1. (111)-oriented TiSi contact on (001)-oriented silicon, with selenium substituted for silicon at the interface, 1.12×10¹⁴ atoms/cm²: r2SCAN (remark: an idealized interface; this method failed its lab check) relative energy when substituting for Si in the bulk-like region of Si (main interface site = 0) 2.56 eV, ΔE (substituting for Si in Si atomic layer 7, with respect to the main interfacial site) 2.48 eV, energy at the substitutional site in the third Si atomic layer relative to the main interface site 1.42 eV, ΔE vs. main interface site (Si site, atomic layer 1 of Si) 0.99 eV, relative total energy with the impurity replacing an interfacial Si atom, main interface site as zero 0.00 eV, energy at the Si site in the second atomic layer of TiSi relative to the main interface site 0.70 eV